[SOGGA] Ti2Co2Cu [P4/mbm]: volume = 13 Å³ per atom
[PET-MAD-S 1.6 (machine-learned potential)] SrPb2TeSe2 [Imm2]: volume = 32 Å³ per atom